Calculated properties

MnCuHg2 in P4/mmm, no. 123
functional: DFT-PBE
net magnetic moment μ: 0.97 μB per atom

Na2H4NiSe2O10 in P-1, no. 2, +2% equibiaxial strain in (100)
functional: DFT-PBE
net magnetic moment μ: 0.11 μB per atom